HSE06-D3(BJ)//r2SCAN+rVV10 predicts that the reaction NH3(g) → NH2* + H* (dissociative adsorption; NH2 goes to the Si atom and H to the Ge atom) at neighbouring atoms of two dimers in one row (bare Si and bare Ge) on unpassivated, adsorbate-free Si(001) surface, 2×1 (2.36 nm² surface cell) (remark: not checked against measurements; the adsorbed state is at another site) has an adsorption energy before reaction (negative if bound) of -1.68 eV. HSE06 on r2SCAN geometries gives an O atom (bonded to 1 In and 2 Ga; 3.71 Å from the defect) at interstitial H (charge +1; as a hydroxyl; nearest metals Zn at 2.5 Å, In at 2.7 Å, Ga at 3.2 Å, Ga at 3.4 Å and Zn at 3.5 Å) in low-density a-InGaZnO₄ model with ρ = 5.24 g·cm⁻³ (remark: such values missed their lab check; a learned potential made the glass) a quadrupole coupling C_Q of ¹⁷O of 4.76 MHz. harmonic transition-state theory on r2SCAN+rVV10//rev-vdW-DF2 predicts that the reaction Ta((CH3)3CN)(N(CH3)2)2* → Ta(N(CH3)2)2* + (CH3)3CN* on Si-terminated TaSi2(10-12) (remark: the same calculation in rev-vdW-DF2 missed its lab check on barriers) has a log10 of the forward rate constant in s⁻¹ (200 °C) of -3.6, a log10 of the forward rate constant in s⁻¹ (300 °C) of -0.7, a log10 of the forward rate constant in s⁻¹ (400 °C) of 1.3 and a log10 of the backward rate constant in s⁻¹ (300 °C, per site at unit coverages) of -3.4. optB88-vdW//r2SCAN+rVV10 gives the reaction N-H* + MoOCl4 → N-MoOCl3* + HCl on AlN(0001) slab in which three of every four top aluminum atoms carry NH₂ and the fourth carries NH₃ (1.00 nm² supercell) (remark: r2SCAN+rVV10 missed its lab check on barriers; other bonds change too; the polar slab has an unscreened field) a transition-state energy (relative to the separated reactants) of -0.12 eV. HSE06-D3(BJ)//r2SCAN+rVV10 predicts that the reaction B-O-H* + Hf(NMe2)4 → B-O-Hf(NMe2)3* + HNMe2 (next cycle's ligand exchange; following O-H* + BCl3 → O-BCl2* + HCl and then O-BCl2* + H2O → O-BCl(OH)* + HCl and then O-BCl(OH)* + H2O → O-B(OH)2* + HCl; the grafted B is bonded to one O of the surface) on hydroxylated α-cristobalite SiO₂(101) with 4.9 single silanols per nm² (1.63 nm² surface cell) (remark: r2SCAN+rVV10 missed its lab check on barriers; a lower path may exist) has an activation barrier (from the adsorbed state) of 0.56 eV, a transition-state energy (relative to the separated reactants) of -1.28 eV, a reverse barrier (from the adsorbed products) of 1.43 eV and an overall barrier (largest rise from any state to a later one, desorption included) of 1.61 eV. PBEsol on r2SCAN+rVV10 geometries predicts that a polar o-phase (Pca21) HfO₂ (110) film with 8 layers of metal ions and vacuum on both sides (c as the polar axis, uptake of 1 NH₃ per surface in a 36 Å² cell) (remark: not checked against measurements; sensitive to the arrangement of H) has a magnitude of the difference between its faces' vacuum levels of 0.01 eV. binary-encounter-Bethe (BEB) theory on Hartree-Fock orbitals with an ωB97M-V threshold predicts that gaseous GeH3(NH2) (name: aminogermane) (remark: not checked against measurements) has an electron-impact ionization rate coefficient (Maxwellian electrons, kT = 2 eV) of 1.8e-16 m³/s, an electron-impact ionization rate coefficient (Maxwellian electrons, kT = 3 eV) of 1.5e-15 m³/s, an electron-impact ionization rate coefficient (Maxwellian electrons, kT = 5 eV) of 1e-14 m³/s and an electron-impact ionization rate coefficient (Maxwellian electrons, kT = 10 eV) of 5.2e-14 m³/s. GGA-PBEsol gives a 5-atom Sb cluster on TiN(111), with a full layer of NH in the places of the next N (lowest form found, unreacted with the surface) (remark: the same calculation in r2SCAN+rVV10 missed its lab check; an idealized termination) a binding energy per atom against isolated adatoms (positive if bound) of 2.24 eV, an energy to detach one atom as an isolated adatom of 1.84 eV, a binding energy per atom against free atoms (positive if bound) of 2.59 eV and an energy to split into adsorbed clusters of 3 and 2 atoms of 2.22 eV. r²SCAN predicts that HfO₂ in the polar orthorhombic Pca2_1 structure with Mo replacing 12.5% of the cations and 6.25% of the cation sites left empty for charge compensation (no applied stress, one quasirandom Hf₂₆Mo₄O₆₄ supercell, single-domain homogeneous reversal by way of the T phase (P4_2/nmc)) (remark: not checked against measurements; the tetragonal structure is distorted) has a switching barrier of 79.2 meV per formula unit, an energy of the reversed state relative to the start, with the dopants left in place of 43.2 meV per formula unit and a spontaneous polarization (half the charge switched along c) of 37.2 μC/cm². r2SCAN+rVV10 gives the reaction RuCp2 → C10H9Ru* + H* (by C-H scission; RuCp2 = bis(cyclopentadienyl)ruthenium) on clean molybdenum (110) surface (1.12 nm² supercell) (remark: this method missed its lab check on barriers; crowded by its periodic images; the adsorbed molecule has a nearly broken bond) an activation barrier (from the adsorbed state) of 0.57 eV. r²SCAN predicts that mode I cleavage on (0001) in Al₃Ni₂ (P3̄m1) (D513 structure, cut between atomic planes 1.44 Å apart, with Al outermost on both sides) has a rigid separation energy (at a rigid opening of 1.4 Å) of 2.728 J/m², a rigid separation energy (at a rigid opening of 1.9 Å) of 3.405 J/m², a rigid separation energy (at a rigid opening of 2.6 Å) of 3.700 J/m², a rigid separation energy (at a rigid opening of 3.6 Å) of 3.802 J/m² and a rigid separation energy (rigidly separated, far apart) of 3.811 J/m². r2SCAN+rVV10 gives a wurtzite AlN(0001) film sandwiched between N-terminated NbN(111) electrodes under short-circuit conditions (8 cation planes thick, rock-salt NbN strained to fit the film, abrupt single-domain model, at the interface that the polarization points toward) (remark: not checked against measurements; an electrode reconstructed) an areal density of contacts from the film's Al to the electrode's N of 12.0 per nm², a shortest length of contacts from the film's Al to the electrode's N of 1.90 Å and a mean length of contacts from the film's Al to the electrode's N of 1.90 Å. transition-state theory on rev-vdW-DF2//r2SCAN+rVV10 predicts that the reaction N-H* + SiH(NMe2)3 → N-SiH(NMe2)2* + HNMe2 (SiH(NMe2)3 = tris(dimethylamino)silane) on amorphous Si3N4 with 4.3 NH2 and 4.3 NH per nm² (1.16 nm² cell, gas at 10 Pa) (remark: this method missed its lab check on sticking probabilities; its edge-sharing tetrahedra may be unusually reactive; one patch of a glass that a learned potential made; the slab has a lower form) has a log10 of the reverse rate constant in s⁻¹ (250 °C) of -0.6 and a log10 of the reaction probability per collision (250 °C) of -11.7. LAK on r2SCAN geometries gives an O atom (neighbours Ga at 1.87 Å (which has 4 O), Ga at 1.94 Å (4 O), Ga at 2.22 Å (6 O); H at 1.86 Å; 1.86 Å from the defect) with the most spin in its sphere at interstitial H (charge 0; as H on metal; nearest metals Ga at 1.8 Å, Ga at 2.3 Å, Ga at 2.7 Å, Ga at 3.0 Å and Ga at 3.0 Å) in amorphous Ga₂O₃ (a-Ga₂O₃) (remark: a learned potential made the glass; this form is never the stable one in HSE06) an isotropic ¹⁷O hyperfine coupling of -112 MHz, a principal ¹⁷O hyperfine value (smallest in size) of -52.0 MHz, a principal ¹⁷O hyperfine value (middle in size) of -53.0 MHz and a principal ¹⁷O hyperfine value (largest in size) of -233 MHz. transition-state theory on rev-vdW-DF2//r2SCAN+rVV10 (no better than guessing on published processes) predicts that the initial uptake of (cyclopentadienyl)trimethoxohafnium with no inhibitor on non-crystalline MoO₃ bearing 4.1 surface OH per nm² as a stand-in for the native oxide of Mo metal in comparison with non-crystalline SiO₂ bearing 4.1 surface OH per nm² (under 10 Pa of precursor) (remark: this method missed its lab check on sticking probabilities; first steps on ideal surfaces, not a film's selectivity; one patch of a glass that a learned potential made; the slab has a lower form; this approach missed its lab check on selectivity; uptake on oxidised Mo is rough) has a log10 of the uptake rate on oxidised Mo over that on SiO2 (150 °C) of 0.0, a log10 of the uptake rate on oxidised Mo over that on SiO2 (250 °C) of -0.5 and a log10 of the uptake rate on oxidised Mo over that on SiO2 (350 °C) of -0.5. r2SCAN with HSE06 band edges + a polaron self-interaction correction predicts that Si on N's site in BN (F-43m) (in the growth that favours it most, with chemical potentials relative to the elements of 0 eV for Si and -2.57 eV for N) (remark: not converged with the cell's size; not checked against measurements) has a formation energy with Fermi level at valence band top (charge 0) of 9.63 eV. optB88-vdW//rev-vdW-DF2 predicts that the reaction TiHCl3* + H* → TiCl3* + H2* on Al-terminated γ-TiAl(110) (remark: this method puts whole depositions too far uphill) has a reaction energy (each species adsorbed separately) of 1.07 eV. HSE predicts that substitutional N on the O site in amorphous In-Zn-O (In:Zn = 1:1) (at the oxygen site with four indium nearest neighbours at 2.10, 2.14, 2.17 and 2.18 Å prior to defect formation) (remark: a learned potential made the glass; not checked against measurements, and a related check on crystals missed; a single hole may be bound too weakly; one site in one model) has a transition level below conduction band (+1/0) of -0.04 eV, a transition level below conduction band (0/-1) of 0.95 eV, a transition level above valence band (+1/0) of 2.04 eV and a transition level above valence band (0/-1) of 1.04 eV. ωB97X-D3(BJ) predicts that gaseous GeMe3(CH2Ph) (name: (benzyl)trimethylgermane) has a zero-point energy of 6.267 eV. r2SCAN+rVV10 predicts that the reaction Al(CH3)3(g) → Al(CH3)2* + CH3* (dissociative adsorption; Al(CH3)2 goes to the As atom and CH3 to the In atom) at two bonded surface atoms (bare In and bare As) on clean (110)-oriented InAs surface (1.57 nm² surface cell) has a Al-As distance at the transition state (a bond that the reaction forms) of 2.42 Å, a C-In distance at the transition state (a bond that the reaction forms) of 2.22 Å, a Al-C distance at the transition state (a bond that the reaction breaks) of 2.83 Å and a lower bound on the transition state's imaginary frequency of 61 cm-1. HSE06-D3(BJ)//r2SCAN+rVV10 with a CCSD(T) cluster correction gives the reaction Ga(C2H5)2* → GaH(C2H5)* + C2H4(g) (β-hydride elimination; the group's β H atom goes to the Ga atom that bore the alkyl) at the two atoms of one dimer (Si-Ga(C2H5)2 and Si-H) on otherwise H-covered Si(001)-2×1 (2.36 nm² cell) (remark: not checked against measurements; the products lie above the transition state; the saddle covers only part of the step) an activation barrier (from the start of the path) of 1.52 eV and an overall barrier (largest rise from any state to a later one, desorption included) of 1.52 eV. ωB97X-D3(BJ) predicts that gaseous RuOI⁺ (singlet, cation of: iodooxoruthenium) (remark: a ground state's spin is unsure) has a zero-point energy of 0.092 eV. HISS gives a Si dangling bond, Si_3 backbonds, near the SiO₂/Si₀.₇₅Ge₀.₂₅(001) interface with Si₀.₇₅Ge₀.₂₅ pseudomorphic to Si (0.8 Å into the Si0.75Ge0.25 from interface 2, total charge +1, reaction: Si-H + H in a bond of the channel → bare Si + H2) (remark: one path at one site in one model; the H2 is bound to the site; the reactants have a lower arrangement; the same calculation in HSE06 missed its lab check) an energy of the initial state relative to the neutral dangling bond alone, H2 in the gas and a hole at the valence edge of Si0.75Ge0.25 of -0.35 eV. ωB97M-V/SMD//B3LYP-D4 predicts that the third intermediate in the aqueous cleavage of the Si-N bond of Si(NH2)2(OH)-NHSiH3 (a cluster model of silicon nitride) by NH2OH (by its O) (3 further explicit waters, etchant at 1 mol/L, associative path; at this point: adduct) has a Si-N Wiberg bond order (bond to the leaving group) of 0.39, an intrinsic atomic orbital charge on the central Si of 1.74 e and an intrinsic atomic orbital charge on the leaving N of -0.93 e. RPBE gives a single Co adatom on Ta(110) under 1.5% of biaxial compression (remark: not checked against measurements; functionals disagree on its spin) a hopping diffusion barrier in the easiest direction of 0.496 eV. LAK on r2SCAN geometries gives the 24 Ga atoms in amorphous Ga-Zn-O with Ga:Zn = 1:2 (defect-free quenched configuration #1) (remark: such values missed their lab check; a learned potential made the glass) a mean size of the quadrupole coupling C_Q of ⁷¹Ga (over all) of 14.8 MHz, a mean size of the quadrupole coupling C_Q of ⁷¹Ga (over the 21 bonded to 4 O) of 14.7 MHz and a mean size of the quadrupole coupling C_Q of ⁷¹Ga (over the 3 bonded to 5 O) of 15.1 MHz. PBE0-D3(BJ)//ωB97X-D3(BJ) predicts that the gas-phase dissociative electron attachment e⁻ + nPr → C2H5 + CH2⁻ (parent molecule: propyl radical) (remark: not checked against measurements) has a thermochemical threshold energy at 0 K of 3.60 eV. B2GP-PLYP-D3(BJ)//ωB97X-D3(BJ) gives the gas-phase dissociative electron attachment e⁻ + La(SiH3)Cl2 → La(SiH3)Cl + Cl⁻ (remark: not checked against measurements) a thermochemical threshold energy at 0 K of 1.71 eV. RPBE on r2SCAN+rVV10 geometries gives one Co atom adsorbed on 4% biaxially tensile-strained free-standing monolayer h-BN with a single B vacancy (remark: the same calculation in r2SCAN+rVV10 missed its lab check) a binding energy (at its deepest site, against the free atom, positive if bound) of 7.63 eV and an energy relative to an adatom on the pristine sheet (at its deepest site) of -7.46 eV. optB88-vdW//PBE0-D3(BJ) predicts that the gas-phase reaction Al(CH3CH(CH2)CH3)2(CH3) → Al(CH3CH(CH2)CH3)(CH3CHCH2)(CH3) + CH3 (remark: not checked against measurements) has a reaction enthalpy at 298 K of 294.4 kJ/mol. LAK on r2SCAN geometries predicts that an O atom (bonded to 2 In and 3 Zn; to 2 In and 2 Zn without the defect; 3.98 Å from the defect) at an O vacancy holding two H (charge +2; as one H on metal and a hydroxyl; the missing O was bonded to 1 In and 3 Zn; nearest metals Zn at 1.8 Å, In at 2.0 Å, Zn at 2.4 Å, Zn at 2.4 Å and In at 3.6 Å) in amorphous phase of In-Ga-Zn-O with 5:1:6 cation stoichiometry (remark: such values missed their lab check; a learned potential made the glass; includes a lasting rearrangement of the glass) has a quadrupole coupling C_Q of ¹⁷O of -2.75 MHz. r²SCAN predicts that molybdenum disilicide (MoSi₂) (I4/mmm) (C11b-type structure, tensile axis [100], uniaxial stress state) (remark: past the first instability in r2SCAN) has a lowest phonon frequency (over a small supercell's wavevectors without the translations, negative if imaginary, at 15% tensile strain) of -1.06 THz.